Computed values

Q: What does LAK on r²SCAN geometries give for a Zn atom (neighbours O at 1.83, 1.86 and 1.95 Å; nearest metal Zn at 2.95 Å; 2.75 Å from the defect) at interstitial H (charge +1; as a hydroxyl; nearest metals Zn at 2.2 Å, Zn at 2.3 Å, Zn at 2.5 Å, Zn at 2.8 Å and Zn at 2.9 Å) in amorphous InZnO_x (In/Zn = 1/5) (remark: such values missed their lab check; a learned potential made the glass)?
A: The C_Q(⁶⁷Zn) is 59.0 MHz and the quadrupolar asymmetry parameter η_Q is 0.37.

Task: estimate the r²SCAN+rVV10 result for a C atom (in C8H25HfN4; bonded to 3 H and N; one of 8 alike) of reacted Hf(NMe2)4 (split into C6H18HfN3 (on O) and C2H7N (with H from the slab, with no bond to the surface)) on GaN(101̄0) surface with every topmost Ga capped by one OH and every topmost N by one H (surface coverage 1.01 nm⁻²) (remark: other products may be lower).
Answer: distance from C to its nearest bonded H neighbour 1.09 angstrom, C-H bond length (max) 1.10 angstrom, interatomic distance between bonded C and N atoms 1.45 angstrom and Δz above the uppermost heavy atom of the adsorbate-free surface 4.1 angstrom

Task: estimate the ωB97X-D3(BJ) result for the gas-phase conversion of WF₃I₃ to WF₂I₄ via protonolysis by HI with release of HF.
Answer: 298 K reaction entropy at 1 bar -10.4 J/(mol K) and change in zero-point energy on reaction 6.3 kJ/mol

Q: What does rev-vdW-DF2 give for an ordered monolayer of the carboxylic acid C11H5F17O2 (R-COOH → RCOO* + H*, R = 1H,1H,2H,2H-perfluorodecyl, H* on a surface anion) on bare monoclinic ZrO2(001) (3.73 molecules per nm², 1 per cell) (remark: includes a rearrangement of the surface)?
A: The number of tail bonds in the gauche conformation is 0 per cell, the average number of bonds to the surface is 3 per molecule and the average O–Zr bond length (molecule–surface) is 2.37 angstrom.

Task: estimate the HSE06 result for the C-vacancy pair (CO–VO) in monoclinic gallium sesquioxide (at O sites with 4 Ga neighbors (average 2.01 Å) and 3 Ga neighbors (average 1.87 Å), spin moment 0 μB in the +2 charge state and 1 μB in the +1 charge state, with the +1 charge state in a metastable structure) (remark: one charge is never the lowest (negative U); such values missed their lab check).
Answer: ΔE_rel at q = +2, initial geometry q = +1 2.27 eV

Q: What does PBEsol ΔSCF on r²SCAN+rVV10 geometries give for a surface Ti atom (bonded to 6 O; 1.6 Å below the adsorbate-free surface's top heavy atom) beside intact adsorbed HfCl4 on hydroxylated anatase TiO₂ (001) facet with 4.7 singly coordinated OH groups per nm² (surface coverage 0.78 nm⁻²) (remark: its lab check passed, but had no case like this; the real surface's full reconstruction is left out; less sure, as electrons probably drifted into a level that the hole pulls down; less sure for a transition metal in a compound)?
A: The Ti 2p3/2 binding energy shift relative to the substrate peak is 0.16 eV.

Q: What does PBEsol give for Gd-doped polar orthorhombic HfO₂ (Pca2₁) with Gd on 6.25% of cation sites and charge-compensating vacancies on 1.56% of O sites (Hf₃₀Gd₂O₆₃ SQS (one configuration), (111) film strained biaxially by 0%, collective polarization reversal, anions crossing the cation planes, Pbcm-mediated) (remark: the same calculation in r2SCAN+rVV10 missed its lab check; real films switch at far lower fields)?
A: The intrinsic coercive field from the maximum slope of the switching path, forward is 18.8 MV/cm and the intrinsic coercive field for backward switching, from the steepest slope of the energy path is 18.5 MV/cm.

Task: estimate the r²SCAN result for a Re atom occupying a Mg lattice site (ReMg) in MgZn₃Se₄ (space group P4̄3m) (ordered alloy) (remark: the spin is unsure).
Answer: number of unpaired electrons per defect of charge +3 2, number of unpaired electrons per defect of charge +2 1, number of unpaired electrons per defect of charge +1 0.0, number of unpaired electrons per defect of charge 0 5, local magnetic moment on the Re atom in charge state +3, within its PAW sphere 1.41 μ_B and local magnetic moment on the Re atom in charge state +2, within its PAW sphere 0.75 μ_B

Task: estimate the r²SCAN with HSE06 band edges + a hydrogenic model with r²SCAN's band mass result for a Se atom occupying a N lattice site (SeN) in anosovite-type tritantalum pentanitride (8f Wyckoff site, 3 Ta neighbours, mean distance 2.01 Å) (remark: this method missed its lab check).
Answer: (+/0) level relative to the valence band maximum 2.27 eV and (+/0) level's depth below the conduction band minimum 0.00 eV

Q: What does HSE06-D3(BJ)//r²SCAN+rVV10 give for the reaction O-H* + ZrI4 → O-ZrI3* + HI (first ligand exchange) on monoclinic HfO₂(1̄11) hydroxylated to 2.3 terminal OH/nm² and 2.3 bridging OH/nm² (calculated in a cell of 1.31 square nanometers) (remark: other bonds change too)?
A: The theoretical band gap of the thin slab after the reaction step (surface states included, any gas-phase product removed) is 3.78 eV, the highest occupied level of the slab relative to the vacuum level after the reaction and removal of any gaseous product is -7.14 eV and the vacuum-aligned lowest empty level of the slab after reaction and purge of any gaseous product is -3.37 eV.

Task: estimate the rev-vdW-DF2 result for the band of the C-C stretch of CH bonded to two C and Ru (the 3rd highest in wavenumber of 4 such; one mode per cell) at the reacting site after the step RuCp2 → C10H9Ru* + H* (RuCp2 dissociates at a C-H bond of a ring) on adsorbate-free Ru(0001) (cell covering 1.0 square nanometres) (remark: the product may have lower forms).
Answer: mean length of the bonds involved in the stretch 1.435 angstrom

Task: estimate the rev-vdW-DF2 result for atomic H adsorbed on Si-terminated CoSi2(111) precovered with 2.7 Me-amd per nm² (1.49 nm² cell, Me-amd: N,N'-dimethylacetamidinate) (remark: the layer rearranges into a lower form than its reference).
Answer: net QTAIM charge on the adsorbate -0.38 e, change in work function due to adsorption -0.03 eV and highest-frequency harmonic mode of the adsorbate 1632 1/cm

Q: What does r²SCAN+rVV10 give for Hf/Pd(111) (single adatom) (remark: this method missed its lab check on barriers; the slab's magnetism may be an artefact)?
A: The adatom migration barrier for hopping in the most favorable direction is 0.104 eV.

Q: What does r²SCAN+rVV10 give for a surface Al atom (bonded to F and 3 N; 1.7 Å below the adsorbate-free surface's top heavy atom) beside intact adsorbed SiH4 on AlN(0001), with three F for every four top Al atoms (coverage 1.00 per nm²) (remark: the slab has an unscreened polarization field; a bond of the surface opens)?
A: The interatomic distance between bonded Al and F atoms is 1.66 angstrom, the distance from Al to its nearest bonded N neighbour is 1.90 angstrom and the Al-N bond length (max) is 1.92 angstrom.

Q: What does HSE06-D3(BJ)//r²SCAN+rVV10 give for the etch step (*O)3Si(CH3) + HF(g) + H2O(g) → (*O)3SiF + CH4(g) + H2O(g) (HF replacing CH3, with H2O as the proton's relay) on low-cristobalite SiO₂(101) carrying 4.9 single silanol (≡Si–OH) sites per nm² (computational cell spanning 1.63 nm² in the surface plane) (remark: not checked against measurements; other bonds change too)?
A: The ΔE_rxn with reactants and products at infinite separation is -1.27 eV, the energy of reaction from infinitely separated reactants to surface-bound products prior to desorption is -1.74 eV and the energy to remove the two co-adsorbed product molecules to the gas phase is 0.47 eV.

Task: estimate the r²SCAN with semicore states result for an O atom (bonded to 1 Ga and 2 Zn at 1.81 to 1.98 Å) in a-In–Ga–Zn–O with cation ratio In:Ga:Zn = 1:4:1 (undefected host, quenched structure no. 5) (remark: such values missed their lab check; a learned potential made the glass; the sign means little, as η is near 1).
Answer: ¹⁷O QCC (C_Q) -4.81 MHz

Task: estimate the HSE06 result for Zn substituting for Hf near the a-HfO₂/a-InGaZn₄O₇ interface (interface 2, depth 1.9 Å into a-HfO₂, 8 oxygen neighbors) (remark: one site in one model; shallow levels aren't counted; includes a wider rearrangement of the stack).
Answer: stable defect charge at E_F − E_V = 0, with E_V that of a-InGaZn₄O₇ 0.00 e and charge state of lowest formation energy at the conduction band minimum of amorphous InGaZn₄O₇ -2 e

Task: estimate the HSE06 result for Hfᵢ migration in indium monophosphide (InP) (path: the lowest for long-range travel, charge +2) (remark: the same calculation in r2SCAN missed its lab check).
Answer: minimum eigenvalue of ΔP_ij = P_ij(saddle) − ⟨P_ij(ground state)⟩, averaged over orientations, P being the elastic dipole tensor (positive for expansion) -6.0 eV, ΔP_2 (ΔP_1 ≤ ΔP_2 ≤ ΔP_3), principal values of the saddle-point elastic dipole minus the orientation-averaged ground-state dipole, positive = expansive -0.4 eV and maximum eigenvalue of the elastic dipole difference P_saddle − ⟨P_gs⟩, with ⟨ ⟩ the average over orientations (positive = expansive) 1.3 eV

Task: estimate the B3LYP-D4/C-PCM result for the aqueous cleavage of the Zr-O bond of Zr(OSiH3)2(OH)-OSiH3 (a cluster model of a silicate of Zr) by HF (3 further explicit waters, etchant at 1 mol/L, a path on which the metal first binds the new group) (remark: this method missed its lab check; the metal has fewer neighbors than in many solids, so may react far more easily than its film; the metal may hold too few waters; ωB97M-V's barriers on metals are below measured ones; forms with a further bridge, which can be much lower, were left out).
Answer: ΔG at 25 °C from the lower to the upper of the two points defining the ωB97M-V barrier 54.8 kJ/mol

Q: What does LAK on r²SCAN geometries give for a Ga atom (bonded to 4 O at 1.82 to 1.89 Å) in a-In–Ga–Zn–O with cation ratio In:Ga:Zn = 2:3:1 (undefected host, quenched structure no. 4) (remark: such values missed their lab check; a learned potential made the glass)?
A: The ⁷¹Ga quadrupole coupling C_Q (eQV_zz/h) is 13.4 MHz.

Q: What does HSE06 give for an Al vacancy near the Si₃N₄/Al₀.₂₅Ga₀.₇₅N interface, polar faces of Al₀.₂₅Ga₀.₇₅N (interface 1, metal-polar (0001) surface of Al₀.₂₅Ga₀.₇₅N adjoining Si₃N₄: site 5.8 Å within Al₀.₂₅Ga₀.₇₅N, bonded to 4 N) (remark: one site in one model; the defect moves or rebonds away from this site)?
A: The total spin magnetisation in charge state +2 is 1 μ_B, the d_min(N–N) across the vacancy, q = +2 is 1.26 angstrom and the maximum on-site spin moment from Hirshfeld partitioning, on Ga, charge state +2 is 0.20 μ_B.

Q: What does LAK on r²SCAN geometries give for an O atom (bonded to 4 Zn at 1.94 to 2.07 Å) in amorphous InZnO_x (In/Zn = 1/2) (undefected host, quenched structure no. 5) (remark: such values missed their lab check; a learned potential made the glass)?
A: The ¹⁷O QCC (C_Q) is -3.06 MHz.

Q: What does ωB97M-V/C-PCM//B3LYP-D4 give for the Zr(OH)₃-OZr(OH)₃ + HF₂⁻ + NH₄⁺ reaction (aqueous, Zr-O cleavage, ZrO₂ cluster model) (3 additional explicit water molecules, 1 M pre-associated etchant, alternative to the lowest pathway found, incoming group binds to the metal first) (remark: this method missed its lab check; the metal has fewer neighbors than in many solids, so may react far more easily than its film; the metal may hold too few waters; ωB97M-V's barriers on metals are below measured ones; forms with a further bridge, which can be much lower, were left out)?
A: The ΔG‡(25 °C, largest rise from reactants or any earlier minimum) is 63.1 kJ/mol.

Q: What does HSE06 give for O_i point defect near the interface of a-ZrO₂ on a-Al₂O₃ (on the amorphous ZrO₂ side of interface 2 at 4.4 Å, 2 O + 1 Zr neighbours in the +2 state and 3 Zr in the -2 state) (remark: one site in one model; this method missed its lab check)?
A: The (+1/0) charge transition level above the VBM of amorphous ZrO₂ is 1.36 eV, the E_C − E_t (+1/0, a-ZrO₂) is 3.70 eV, the (+1/0) charge transition level above the VBM of amorphous Al₂O₃ is 0.98 eV and the E_C − E_t (+1/0, a-Al₂O₃) is 4.46 eV.

Task: estimate the optB88-vdW//rev-vdW-DF2 result for CH2CH(CH2)NC(CH2)NC(CH2)CH2 adsorbed on Ni/Si-terminated NiSi(010) (axes b < a < c) (remark: the same calculation in rev-vdW-DF2 missed its lab check).
Answer: energy of formation from CH₄(g), NH₃(g) and H₂(g) 6.16 eV

Q: What does r²SCAN give for Hf on Ge's site next to Si on Ge's site in α-quartz GeO2 (space group P3121) (charge 0) (remark: such values missed their lab check)?
A: The ΔE_B(O 1s) w.r.t. perfect bulk (initial-state approx., 1 atom, 0.7 Å from defect center) is -0.89 eV, the ΔE_B(O 1s) w.r.t. perfect bulk (initial-state approx., 1 atom, 2.1 Å from defect center) is -0.31 eV, the ΔE_B(O 1s) w.r.t. perfect bulk (initial-state approx., 1 atom, 2.6 Å from defect center) is -0.57 eV, the ΔE_B(O 1s) w.r.t. perfect bulk (initial-state approx., 1 atom, 2.7 Å from defect center) is -0.26 eV, the initial-state chemical shift of the oxygen 1s binding energy, referenced to the perfect host, for the atom with the 3rd highest value among 3 distinct kinds located 2.9 Å from the centre of the defect is -0.57 eV and the O 1s BE shift vs. defect-free bulk in the initial-state approximation (single atom 2.9 Å from the defect centre, 2nd highest in value of 3 environments at this distance) is -0.32 eV.

Task: estimate the LDA on r²SCAN+rVV10 geometries result for a shorted capacitor of wurtzite AlN (0001) between Pt(111) electrodes (8 cation planes thick, fcc Pt strained to fit the film, abrupt single-domain model, with 1 N removed and 1 O added for each outermost cation at its top interface, polarized toward the top interface) (remark: not checked against measurements; an electrode reconstructed; an electrode reconstructed in the reference capacitor; includes any change in the interface's reconstruction).
Answer: energy change from the stoichiometric interface, relative to N₂ and O₂ at 0 K, uncorrected -2.54 eV per N replaced

Q: What does HSE06 on r²SCAN geometries give for a Zn atom (bonded to 4 O; 2.99 Å from the defect) at two interstitial H from a split H2 (charge 0; as one H on metal and a hydroxyl; the metals nearest to either H are Zn at 1.6 Å, Zn at 2.3 Å, Zn at 2.4 Å, Zn at 2.4 Å and Zn at 2.6 Å) in amorphous InZnO_x (In/Zn = 1/3) (remark: such values missed their lab check; a learned potential made the glass)?
A: The C_Q(⁶⁷Zn) is -16.6 MHz.

Task: estimate the r²SCAN+rVV10//rev-vdW-DF2 result for the reaction AlCpCl2* → AlCl2* + (Cp)* on Al-terminated NiAl(100) (remark: the same calculation in rev-vdW-DF2 missed its lab check; an adsorbate's ring lies on the surface, and has nearly left its metal; the top lies below the separated reactants or products).
Answer: E_a from the adsorbed reactant -0.06 eV

Q: What does r²SCAN on r²SCAN+rVV10 geometries give for a surface Pt atom (bonded to 9 Pt, and to C of the adsorbate; 0.2 Å above the adsorbate-free surface's top heavy atom; one of 6 alike) beside reacted dicobalt hexacarbonyl tert-butylacetylene (split into C12H9Co2O6 (on Pt) and H (on Pt)) on adsorbate-free Pt(111) (surface coverage 0.94 nm⁻²) (remark: other products may be lower)?
A: The ground-state Bader charge of Pt is 0.00 e, the Bader charge on Pt in the core-hole state, including the charge of the hole is 0.06 e and the initial-state Pt 4f7/2 CLS range over like atoms (max − min) is 0.31 eV.

Q: What does r²SCAN give for an O atom (bonded to 1 In, 1 Ga and 1 Zn; 2.83 Å from the defect) at an O vacancy with one H 2.2 Å away (charge -1; as H on metal; the missing O was bonded to 2 Ga and 1 Zn; the metals nearest to the vacant site are Ga at 1.6 Å, Ga at 1.6 Å, Zn at 2.1 Å, Ga at 3.2 Å and Zn at 3.4 Å) in InGaZnO₄ quenched into the amorphous state at 3 K ps⁻¹ (remark: such values missed their lab check; a learned potential made the glass; metals trap two of the electrons, and in HSE06 such forms are almost never as stable as charge +1)?
A: The ¹⁷O QCC (C_Q) is -4.81 MHz and the quadrupolar asymmetry parameter η_Q is 0.84.

Task: estimate the r²SCAN result for a Zn atom (bonded to 4 O; 3.91 Å from the defect) at an O vacancy holding two H (charge 0; as two H on metals; the missing O was bonded to 2 Ga and 1 Zn; nearest metals Ga at 1.8 Å, Ga at 1.9 Å, Zn at 2.5 Å, Ga at 2.6 Å and Zn at 3.2 Å) in a-In–Ga–Zn–O with cation ratio In:Ga:Zn = 1:3:6 (remark: such values missed their lab check; a learned potential made the glass).
Answer: C_Q(⁶⁷Zn) -23.1 MHz and quadrupolar asymmetry parameter η_Q 0.48